| Compound | Space group | Functional | Largest long-lived d-shell local moment in the paramagnetic state [μ_B] | Maximum instantaneous local moment of a d shell [μ_B] | QP mass enhancement |
|---|---|---|---|---|---|
| Mn2Ti2CSi2 | I4/mmm | PBEsol+DMFT | 0.721 | 1.963 | 1.774 |